Within PET-MAD-S 1.6 (machine-learned potential), trigonal In3Ga3As4P2 [P3m1] (remark: without LO-TO splitting) is found to have a top zone-centre optical mode of 351 cm-1.
LuY2Cu [P4/mmm] (on the lattice of LaY2Cu) was studied in hybrid DFT (HSE06), where its theoretical band-gap energy equals 0.00 eV.
Within PET-OMAD-S (machine-learned potential), CSi9 [I-4] is found to have an E_f of 0.04 eV/atom.
Within DFT-PBEsol, tetragonal Al2CS [I-42d] is found to have a bulk modulus B of 117 GPa.
Within DFT-PBEsol, chalcopyrite MgSiP2 (lattice parameters set to CdSiP2 values) (remark: without LO-TO splitting) is found to have a top zone-centre optical mode of 468 cm-1.
monoclinic K2HgBr3Cl [Cm] was studied in DFT (r2SCAN), where its E_f equals -1.50 eV/atom.
Ruddlesden-Popper Rb3Cd2Cl7 was studied in DFT-PBEsol, where its volume per atom equals 29.3 Å3/atom.
Within hybrid DFT (HSE06), trigonal Ga3SbN3As [P3m1] (remark: without LO-TO splitting) is found to have a top zone-centre optical mode of 734 cm-1.